Calculated properties

* silicon-doped GaAs (dopant concentration 1×10¹⁶/cm³, strain −0.4%): VASP (r2SCAN) (remark: the next with an even envelope) separation from the next energy level 14.7 meV
* potassium cobalt oxide (KCoO₂) [P4/nmm]: HSE06 calculated bandgap 3.25 eV
* Si: silicon with 1 Cu and 2 H added, and 1 Si removed, in charge state −1, structure f639f9: our DFT code (PBEsol) energy relative to the starting structure 0.00 eV
* cubic BN crystal with 10^18 beryllium atoms per cubic centimeter, grown at a temperature of 900 °C and an anion share of 1: our DFT code (r2SCAN) decimal logarithm of the hole number density per cubic centimetre 17.38, acceptor binding energy 0.174 eV, chemical-potential supersaturation 0.119 eV